## In8MgLi2 (space group No. 123)
r2SCAN results
B_0: 40 GPa

## A-type thulium monosilicate
r2SCAN results
B_0: 116 GPa

## Ru2SrO6 (space group No. 162)
r2SCAN results
B_0: 104 GPa

## La11Ni4Zn9 (space group Cmmm)
r2SCAN+rVV10 results
B_0: 50 GPa